1. RuO$_{4}$ adsorbed on bare hexagonal La$_{2}$O$_{3}$(0001), molecular adsorption, coverage 0.83 nm⁻²: r²SCAN+rVV10 min. d(O–La), adsorbate O to surface La 2.60 Å, min. d(Ru–O), adsorbate Ru to surface O 2.13 Å, largest change in Ru-O bond length on adsorption 0.045 Å